{"formula": "CaC4O4", "sg": "I41/amd", "xc": "B1WC", "calculated band gap [eV]": 5.38}
{"formula": "Ag2GeSiTe4", "sg": "Fmm2, #42", "case": "+2% strain applied along the [001] axis", "xc": "HSE06", "calculated band gap [eV]": 0.64}
{"formula": "NaRb4H5", "sg": "R-3m, #166", "xc": "vdW-DF2", "calculated band gap [eV]": 2.96}
{"formula": "Co2Au2GaSb", "sg": "P-6m2", "xc": "GGA-PBEsol", "calculated band gap [eV]": 0.00}
{"formula": "carbon", "sg": "R-3m, #166", "case": "[1-100]–[11-20] shear strain: +3.6%", "xc": "r²SCAN", "calculated band gap [eV]": 0.00, "experiment": "unstrained C (diamond, Fd-3m): band gap = 5.48 eV (0 K)"}
{"formula": "Cu4Ag3", "sg": "I4/mmm, #139", "case": "under biaxial strain of -3% in the (001) plane, other dimensions fixed", "xc": "BLYP", "calculated band gap [eV]": 0.00}
{"formula": "NbWCu2Al4", "sg": "C2", "xc": "r2SCAN+SOC", "calculated band gap [eV]": 0.00}
{"formula": "TiNi2Ga", "sg": "P4/mmm", "case": "-0.8% biaxial strain in the (001) plane", "xc": "HSE06", "calculated band gap [eV]": 0.00}
{"formula": "MgB2GeO6", "sg": "R-3, #148", "case": "[1-100]–[0001] shear strain: +3%", "xc": "evGW0@r2SCAN", "calculated band gap [eV]": 7.93}
{"formula": "Mn2BaO8", "sg": "P-3m1, #164", "xc": "HSE06+D3(BJ)", "calculated band gap [eV]": 2.92}
{"formula": "MnNi12Ag3", "sg": "P4/mmm", "xc": "HSE06", "calculated band gap [eV]": 0.00}
{"formula": "Mn6Zr2B", "sg": "Fm-3m, #225", "case": "up-up-down spin configuration", "xc": "PBEsol+SOC", "calculated band gap [eV]": 0.00}